Formula & System & Method & Remark & Change in adsorption energy relative to the clean surface (positive = weaker binding) [eV] \\
\hline
Zn(C$_2$H$_5$)$_2$ on Mo(110) with 5.3 preadsorbed Br atoms per nm² & periodic surface cell of 1.12 square nanometres & RPBE//rev-vdW-DF2 & the same calculation in rev-vdW-DF2 missed its lab check on clean surfaces; the layer rearranges into a higher form than its reference, and a lower one may exist; an adsorbed state may be short-lived; it may split as it lands & 1.01 \\
H atom adsorbed on Ru(0001) at a Si precoverage of 12.6 nm⁻² & periodic surface cell of 1.59 square nanometres & r2SCAN+rVV10//rev-vdW-DF2 & the same calculation in rev-vdW-DF2 missed its lab check on clean surfaces; an adsorbed state may be short-lived; the layer has a lower arrangement that the search missed; the search may have missed a lower arrangement of the layer; the clean surface's cell may differ in width & 0.00 \\